DFT results

[ωB97M-V//ωB97X-D3(BJ)] gaseous HfF2Cl2, name: dichlorodifluorohafnium: Hf 5d character of the added electron's orbital in the geometry-optimised anion = 55 %, Hf 6s character of the added electron's orbital in the geometry-optimised anion = 31 %, Cl 3p character of the added electron's orbital in the geometry-optimised anion = 5 %, added-electron orbital character not attributable to occupied free-atom shells (geometry-optimized anion) = 7 %, root-mean-square orbital radius r_rms of the excess electron (relaxed anion) = 1.8 Å
[ωB97M-V//ωB97X-D3(BJ)] gaseous HfCl2(NEtMe), name: dichloro(ethylmethylamido)hafnium: Hf 5d character of the added electron's orbital in the geometry-optimised anion = 48 %, Hf 6s character of the added electron's orbital in the geometry-optimised anion = 44 %, added-electron orbital character not attributable to occupied free-atom shells (geometry-optimized anion) = 6 %, root-mean-square orbital radius r_rms of the excess electron (relaxed anion) = 2.1 Å
[ωB97M-V//ωB97X-D3(BJ)] gaseous HfCl3(OSiMe3), name: trichloro(trimethylsiloxo)hafnium: Hf 5d character of the added electron's orbital in the geometry-optimised anion = 59 %, Hf 6s character of the added electron's orbital in the geometry-optimised anion = 24 %, Cl 3p character of the added electron's orbital in the geometry-optimised anion = 7 %, added-electron orbital character not attributable to occupied free-atom shells (geometry-optimized anion) = 8 %, root-mean-square orbital radius r_rms of the excess electron (relaxed anion) = 1.8 Å
[ωB97M-V//ωB97X-D3(BJ)] gaseous Hf(NCO)2, name: bis(isocyanato)hafnium: Hf 5d character of the added electron's orbital in the geometry-optimised anion = 94 %, added-electron orbital character not attributable to occupied free-atom shells (geometry-optimized anion) = 6 %, root-mean-square orbital radius r_rms of the excess electron (relaxed anion) = 1.5 Å
[ωB97M-V//ωB97X-D3(BJ)] gaseous HfH3, name: hafnium trihydride (remark: a ground state's spin is unsure): Hf 5d character of the added electron's orbital in the geometry-optimised anion = 68 %, Hf 6s character of the added electron's orbital in the geometry-optimised anion = 24 %, added-electron orbital character not attributable to occupied free-atom shells (geometry-optimized anion) = 6 %, root-mean-square orbital radius r_rms of the excess electron (relaxed anion) = 2.2 Å
[ωB97M-V//ωB97X-D3(BJ)] gaseous HfH(iPr)3, name: hydridotriisopropylhafnium (remark: the ion is at best metastable): Hf 5d character of the added electron's orbital in the geometry-optimised anion = 84 %, Hf 6s character of the added electron's orbital in the geometry-optimised anion = 8 %, root-mean-square orbital radius r_rms of the excess electron (relaxed anion) = 1.8 Å
[ωB97M-V//ωB97X-D3(BJ)] gaseous HfF, name: hafnium monofluoride (remark: more diffuse functions might bind the anion more; the ion is at best metastable): Hf 5d character of the added electron's orbital in the geometry-optimised anion = 35 %, added-electron orbital character not attributable to occupied free-atom shells (geometry-optimized anion) = 63 %, root-mean-square orbital radius r_rms of the excess electron (relaxed anion) = 3.2 Å
[ωB97M-V//ωB97X-D3(BJ)] gaseous HfMeCl2, name: dichloro(methyl)hafnium: Hf 5d character of the added electron's orbital in the geometry-optimised anion = 53 %, Hf 6s character of the added electron's orbital in the geometry-optimised anion = 39 %, added-electron orbital character not attributable to occupied free-atom shells (geometry-optimized anion) = 7 %, root-mean-square orbital radius r_rms of the excess electron (relaxed anion) = 2.1 Å
[ωB97M-V//ωB97X-D3(BJ)] gaseous Hf(MeCp)(NMe2)2, name: bis(dimethylamido)(methylcyclopentadienyl)hafnium (remark: more diffuse functions might bind the anion more): Hf 5d character of the added electron's orbital in the geometry-optimised anion = 55 %, Hf 6s character of the added electron's orbital in the geometry-optimised anion = 22 %, C 2p character of the added electron's orbital in the geometry-optimised anion = 14 %, added-electron orbital character not attributable to occupied free-atom shells (geometry-optimized anion) = 5 %, root-mean-square orbital radius r_rms of the excess electron (relaxed anion) = 2.4 Å
[ωB97M-V//ωB97X-D3(BJ)] gaseous HfBr2, name: hafnium dibromide: Hf 5d character of the added electron's orbital in the geometry-optimised anion = 89 %, Hf 6s character of the added electron's orbital in the geometry-optimised anion = 5 %, added-electron orbital character not attributable to occupied free-atom shells (geometry-optimized anion) = 6 %, root-mean-square orbital radius r_rms of the excess electron (relaxed anion) = 1.5 Å
[ωB97M-V//ωB97X-D3(BJ)] gaseous HfCp2F2, name: bis(cyclopentadienyl)difluorohafnium (remark: more diffuse functions might bind the anion more; the ion is at best metastable): Hf 5d character of the added electron's orbital in the geometry-optimised anion = 43 %, C 2p character of the added electron's orbital in the geometry-optimised anion = 37 %, F 2p character of the added electron's orbital in the geometry-optimised anion = 7 %, added-electron orbital character not attributable to occupied free-atom shells (geometry-optimized anion) = 9 %, root-mean-square orbital radius r_rms of the excess electron (relaxed anion) = 2.1 Å
[ωB97M-V//ωB97X-D3(BJ)] gaseous HfMeF3, name: trifluoro(methyl)hafnium: Hf 5d character of the added electron's orbital in the geometry-optimised anion = 48 %, Hf 6s character of the added electron's orbital in the geometry-optimised anion = 34 %, added-electron orbital character not attributable to occupied free-atom shells (geometry-optimized anion) = 11 %, root-mean-square orbital radius r_rms of the excess electron (relaxed anion) = 2.0 Å